Computed values

Within r²SCAN+rVV10, the reaction O-H* + SiMe3Cl → O-SiMe3* + HCl (SiMe3Cl = chlorotrimethylsilane) on a-SiO2 with a surface OH coverage of 4.1 per nm² (1.45 nm² periodic slab model) (remark: one patch of a glass that a learned potential made; the slab has a lower form) is found to have a q_B(reacting Si, TS) from Bader charge analysis of 2.90 e and a q_B(reacting Cl, TS) from Bader charge analysis of -0.73 e.